{"compound": "CaMgTe2", "space_group": "Pna21", "method": "r2SCAN meta-GGA", "energy of formation [eV/atom]": -1.4}
{"compound": "lithium metaantimonate", "space_group": "R3c", "method": "DFT (PBE)", "calculated least direct gap [eV]": 1.96}
{"compound": "Rb2VRu3As4", "space_group": "P42/mcm", "method": "r2SCAN+rVV10", "remark": "the magnetic order is undecided", "largest atomic moment [μB]": 2.19, "magnetisation [T]": 0.00, "size of the spin polarisation at Fermi level [%]": 0.0, "lead of parallel spins over the best other order [meV per magnetic atom]": -2}
{"compound": "Ir4Se3Br6", "space_group": "P1", "method": "HSE06 hybrid DFT", "calculated band gap [eV]": 2.0}
{"compound": "LiTlPo", "space_group": "Pnma", "method": "HSE06 hybrid DFT", "calculated least direct gap [eV]": 1.45}
{"compound": "TlOF", "space_group": "Pbcm", "method": "r2SCAN meta-GGA", "density [g/cm³]": 9.49, "cohesive energy [eV/atom]": 3.28, "experiment": "TlOF (cubic, I213): density = 9.9 g/cm³"}
{"compound": "LaPdAsO6", "space_group": "P312", "method": "r2SCAN+rVV10", "energy of formation [eV/atom]": -1.9}
{"compound": "RbAuSe2", "space_group": "P4/mbm", "method": "r2SCAN+rVV10", "density [g/cm³]": 6.34, "energy above competing phases [meV/atom]": -55, "cohesive energy [eV/atom]": 3.20}
{"compound": "Cs2HBr", "space_group": "Pmma", "method": "G0W0 with the Bethe-Salpeter equation (from r2SCAN)", "calculated optical gap by G0W0 and the Bethe-Salpeter equation [eV]": 4.61, "energy of the lowest direct exciton by G0W0 and the Bethe-Salpeter equation [eV]": 4.64, "calculated binding energy of the exciton that the optical gap counts [eV]": 0.91}
{"compound": "TlTaS3", "space_group": "Pnma", "method": "r2SCAN+rVV10", "density [g/cm³]": 6.96, "energy above competing phases [meV/atom]": -36, "cohesive energy [eV/atom]": 4.94}
{"compound": "MnV3O5", "space_group": "P21/m", "method": "r2SCAN+U", "largest atomic moment [μB]": 4.19, "magnetisation [T]": 0.00, "lead of parallel spins over the best other order [meV per magnetic atom]": -105}
{"compound": "La4RhCl5", "space_group": "Immm", "method": "r2SCAN+rVV10", "calculated band gap [eV]": 0.0}